Simulation summary

[PBEsol] SrCaBi2O6 (R3) (remark: doubtful: the cell and its end members may not have kept one structure): energy of mixing ΔE_mix (reference states: SrBiO₃ and CaBiO₃, both in space group R3̄) = 3.891 meV per atom